| Crystal | Case | Functional | Remark | net Bader charge of the O atom [e] |
|---|---|---|---|---|
| substitutional O on the N site in the TiN(111)/m-HfO2(001)/TiN(111) metal–insulator–metal stack | 0.8 Å from the electrode's outer plane at interface 1, at a site bonded to 6 Ti, 6.3×10¹³ per cm² | LAK | one site in one model; the defect moves or rebonds away from this site | -1.38 |
| interstitial O in a stack of orthorhombic Hf0.5Zr0.5O2 between W(001) electrodes with 6.0 more O per nm² | 3.0 Å inside the electrode from interface 1, 7.5×10¹³ per cm² | PBEsol | one site in one model | -1.27 |